[r2SCAN] orthorhombic Ag5Pt (space group No. 65): ΔHf = -0.02 eV/atom
[RPA@r2SCAN] cubic Ni2In (space group No. 227): ΔHf = -0.05 eV/atom